DFT results

formula; symmetry; method; largest atomic moment [μB]; magnetisation [T]; lead of parallel spins over the best other order [meV per magnetic atom]
F3KV; I4/mcm; r2SCAN+U; 2.26; 0.00; -31